Simulation summary

InGaZnO₄ quenched into the amorphous state at 270 K ps⁻¹, Zn atom (neighbours O at 1.92, 1.96, 2.00 and 2.33 Å; nearest metal Zn at 2.93 Å; 1.73 Å from the defect) at an O vacancy (charge +1; the missing O was bonded to 1 In and 2 Zn; nearest metals Zn at 1.7 Å, In at 1.9 Å, Zn at 2.3 Å, In at 3.3 Å and Zn at 3.3 Å); LAK on r2SCAN geometries (remark: a learned potential made the glass; it may ionize in a larger cell; this form is never the stable one in HSE06); s contribution to the local spin moment in the PAW sphere: 0.010 electrons; atomic p spin population (PAW sphere): 0.014 electrons; net spin of d character in the atom's projector augmented-wave sphere: 0.014 electrons